DFT results

Formula  System  Method  Remark  Fermi level position below the valence band maximum of the undoped host at the same hole concentration with a jellium background [eV]
SiGe (F-43m) with V on 1.56% of the Ge sites (3.7×10²⁰ cm⁻³)  ordered alloy, periodic array of neutral dopants, at the undoped r2SCAN lattice, no spin-orbit coupling  r²SCAN  not checked against measurements  0.190